{"compound": "Zn₅Au₆Pd", "space_group": "Cmmm, #65", "method": "r2SCAN meta-GGA", "states at the Fermi level per eV per atom of its element (Pd 4d)": 0.24, "states at the Fermi level per eV per atom of its element (Au 5d)": 0.073, "states at the Fermi level per eV per atom of its element (Zn 3d)": 0.006}
{"compound": "PdOsZr₂Sb₂", "space_group": "I4̄2d, #122", "method": "r2SCAN meta-GGA", "hole mass (in the ab plane) [m_e]": 1.0, "hole mass (along c) [m_e]": 3.6}
{"compound": "MgAl2(AsO4)2(OH)2·8H2O", "space_group": "P-1", "method": "r2SCAN meta-GGA", "distance to the next valence band [eV]": 0.15}
{"compound": "TmSeO₃F", "space_group": "P2₁/c, #14", "method": "r²SCAN shifted to the HSE06 gap", "refractive index at 589 nm (at 21° from c)": 1.80, "refractive index at 589 nm (along b)": 1.88, "refractive index at 589 nm (at 12° from a)": 1.96}
{"compound": "PtNbTi₂N", "space_group": "P4/mmm, #123", "method": "r2SCAN meta-GGA", "electrons per atom (filled shells, Ti 3d)": 2.7, "band centre from the Fermi level (filled shells, Ti 3d) [eV]": -2.26, "electrons per atom (filled shells, Nb 4d)": 4.0, "band centre from the Fermi level (filled shells, Nb 4d) [eV]": -2.79, "electrons per atom (filled shells, Pt 5d)": 8.9, "band centre from the Fermi level (filled shells, Pt 5d) [eV]": -3.78}
{"compound": "Ba3Ca2Ge2N6", "space_group": "C2/c", "method": "r2SCAN meta-GGA", "elastic constant (C11) [GPa]": 152, "elastic constant (C12) [GPa]": 64.8, "elastic constant (C13) [GPa]": 40.8, "elastic constant (C22) [GPa]": 95.8, "elastic constant (C23) [GPa]": 49.1, "elastic constant (C33) [GPa]": 119}
{"compound": "Fr4HgP2", "space_group": "R-3m", "method": "r²SCAN+rVV10", "electrons per atom (filled shells, Hg 5d)": 9.9, "band centre from the valence band top (filled shells, Hg 5d) [eV]": -7.25, "electrons per atom (filled shells, P 3p)": 4.6, "band centre from the valence band top (filled shells, P 3p) [eV]": -0.99}
{"compound": "Sc8Ni2Ir", "space_group": "C2/m", "method": "r2SCAN meta-GGA", "interband ε2 (3 eV)": 14, "interband ε2 (5 eV)": 7.2}
{"compound": "C₃H₁₂N₁₂O₂", "space_group": "P1̄, #2", "method": "r²SCAN+rVV10", "computed band gap [eV]": 3.5}
{"compound": "ScNi2P2", "space_group": "P4/nmm", "method": "r2SCAN meta-GGA", "interband ε2 (0.5 eV)": 41, "interband ε2 (0.75 eV)": 47, "interband ε2 (1 eV)": 38, "interband ε2 (1.25 eV)": 26, "interband ε2 (1.5 eV)": 19, "interband ε2 (2 eV)": 24}
{"compound": "UFr₃Cl₆", "space_group": "P2₁/c, #14", "method": "r²SCAN+U", "other spins edge below the valence band top [eV]": 3.35, "other spins edge above the conduction band bottom [eV]": 0.05}
{"compound": "C₈H₅ClN₂O", "space_group": "P2₁/c, #14", "method": "HSE06 hybrid DFT", "computed band gap [eV]": 3.2}
{"compound": "TiCs₂Po₃", "space_group": "Cmcm, #63", "method": "r²SCAN+rVV10", "energy of formation [eV per atom]": -0.9}
{"compound": "CoTiP", "space_group": "Pnma, #62", "method": "r2SCAN meta-GGA", "interband ε2 (3 eV)": 16, "interband ε2 (5 eV)": 8.8}
{"compound": "Ba₂SiS₄", "space_group": "P2₁/m, #11", "method": "r²SCAN+rVV10", "bulk over shear modulus": 1.77, "longitudinal sound speed [km/s]": 3.99, "transverse sound speed [km/s]": 2.27, "mean sound speed [km/s]": 2.52, "Debye temperature [K]": 251, "minimum lattice thermal conductivity [W/(m K)]": 0.53}
{"compound": "Fe₈Mo₃Ti", "space_group": "P3m1, #156", "method": "r2SCAN meta-GGA", "nearest neighbours (Fe–Fe) [Å]": 2.37, "nearest neighbours (Mo–Fe) [Å]": 2.75, "nearest neighbours (Ti–Fe) [Å]": 2.79}
{"compound": "YPaGe2O8", "space_group": "I-4m2", "method": "r2SCAN meta-GGA", "electron density of states mass [m_e]": 30, "effective density of conduction states at 300 K [per cm³]": 4.2e+21, "distance to the next conduction band [eV]": 0.00, "hole mass [m_e]": 2.2, "hole density of states mass [m_e]": 13, "effective density of valence states at 300 K [per cm³]": 1.2e+21}
{"compound": "Zn₅Au₅Y₂", "space_group": "Pmmm, #47", "method": "r2SCAN meta-GGA", "mean Bader charge (Y) [e]": 1.80, "mean Bader charge (Au) [e]": -0.90, "mean Bader charge (Zn) [e]": 0.18}
{"compound": "ordered RaTe₀.₂S₀.₈", "space_group": "C2/m, #12", "method": "r²SCAN+rVV10", "nearest neighbours (Ra–S) [Å]": 3.27, "nearest neighbours (Ra–Te) [Å]": 3.47}
{"compound": "PtCoTeO₆", "space_group": "P4₂nm, #102", "method": "HSE06 hybrid DFT", "computed least direct gap [eV]": 1.79, "computed band gap with spin-orbit coupling [eV]": 1.70}
{"compound": "ZnCu₅Pd₆", "space_group": "Cmmm, #65", "method": "r2SCAN meta-GGA", "colour CIELAB (L*)": 83, "colour CIELAB (a*)": 0.00, "colour CIELAB (b*)": 5, "colour CIELAB (C*)": 5}
{"compound": "RuNi₂YB", "space_group": "P4/mmm, #123", "method": "r2SCAN meta-GGA", "unscreened plasma energy of free electrons [eV]": 2.17, "least unscreened plasma energy over polarisations [eV]": 1.86, "lowest plasmon [eV]": 6.55, "sunlight absorbed by an opaque piece [%]": 44, "daylight through a 10 nm film [%]": 19, "width of hyperbolic range [eV]": 0.00}
{"compound": "Sn₃GaPd₄La₂", "space_group": "P4̄m2, #115", "method": "r2SCAN meta-GGA", "mean Bader charge (La) [e]": 1.60, "mean Bader charge (Pd) [e]": -0.93, "mean Bader charge (Ga) [e]": 0.13, "mean Bader charge (Sn) [e]": 0.12}
{"compound": "ThNa₂GeS₄", "space_group": "P2/m, #10", "method": "r2SCAN meta-GGA", "electron mass (at 3° from [101]) [m_e]": 0.71, "electron mass (along b) [m_e]": 0.85, "electron mass (at 3° from [10−1]) [m_e]": 6.2}